Q: What does DFT-r2SCAN give for La2Mg4PdPt (space group Amm2)?
A: The formation energy per atom is -0.65 eV per atom.